According to r2SCAN+rVV10 shifted to the HSE06 gap, Sn2TeS3 (space group C2/m, no. 12) has a zero-frequency electronic refractive index of 3.00, an ion-clamped dielectric constant of 9.01, an index of refraction at 589 nm of 3.41, a long-wavelength Δn of 0.070, a 589 nm birefringence of 0.227 and an energy at which direct absorption first reaches 1 per micrometre of 1.32 eV. According to r2SCAN shifted to the HSE06 gap, PdCrO4 (space group C2/c) has a zero-frequency electronic refractive index of 2.58, an ion-clamped dielectric constant of 6.67, an index of refraction at 589 nm of 3.01, a long-wavelength Δn of 0.599, a 589 nm birefringence of 0.929 and an energy at which direct absorption first reaches 1 per micrometre of 2.51 eV. According to r2SCAN shifted to the HSE06 gap, Ba2ZrW2N6 (space group R-3m, no. 166) has a zero-frequency electronic refractive index of 2.56, an ion-clamped dielectric constant of 6.58, an index of refraction at 589 nm of 2.78, a long-wavelength Δn of 0.234, a 589 nm birefringence of 0.213 and an energy at which direct absorption first reaches 1 per micrometre of 2.51 eV. At the r2SCAN shifted to the HSE06 gap level, BaCa2(PO4)2 (space group R-3, no. 148) shows a zero-frequency electronic refractive index of 1.72, an ion-clamped dielectric constant of 2.95, an index of refraction at 589 nm of 1.73, a long-wavelength Δn of 0.007, a 589 nm birefringence of 0.007 and an Abbe number of 73. At the r2SCAN shifted to the HSE06 gap level, Fr2PdC2 (space group P-3m1) shows a zero-frequency electronic refractive index of 2.24, an ion-clamped dielectric constant of 5.03, an index of refraction at 589 nm of 2.58, a long-wavelength Δn of 0.483, a 589 nm birefringence of 0.921 and an energy at which direct absorption first reaches 1 per micrometre of 2.53 eV. According to r2SCAN+rVV10 shifted to the HSE06 gap, Mg5GeBr12 (space group C2/m, no. 12) has a zero-frequency electronic refractive index of 1.95, an ion-clamped dielectric constant of 3.79, an index of refraction at 589 nm of 2.00, a long-wavelength Δn of 0.046, a 589 nm birefringence of 0.052 and an Abbe number of 24. According to r2SCAN+rVV10 shifted to the HSE06 gap, MgHgSe2 (space group P-4m2, no. 115) has a zero-frequency electronic refractive index of 2.54, an ion-clamped dielectric constant of 6.45, an index of refraction at 589 nm of 2.81, a long-wavelength Δn of 0.027, a 589 nm birefringence of 0.028 and an energy at which direct absorption first reaches 1 per micrometre of 1.54 eV. At the r2SCAN+U shifted to the HSE06 gap level, KTlUBr6 (space group P-31c, no. 163) shows a zero-frequency electronic refractive index of 1.78, an ion-clamped dielectric constant of 3.16, an index of refraction at 589 nm of 1.82, a long-wavelength Δn of 0.041, a 589 nm birefringence of 0.047 and an Abbe number of 23.